4H-SiC, Mg_Si-Al_Si complex, 4H polytype, charge -1, spin 1, on the hexagonal site of Si and the quasi-cubic site of Si, about Cs symmetry, nucleus: C with 3 Si at 1.86 to 1.87 Å and 1 Mg at 2.15 Å, 3.55 Å from the atom with the most spin
functional: r2SCAN on HSE06 geometries
remark: in a test radical the isotropic part was over 25% off the all-electron value
isotropic ¹³C hyperfine coupling a: 36.6 MHz
axial ¹³C hyperfine coupling b (A∥ = a + 2b): 23.1 MHz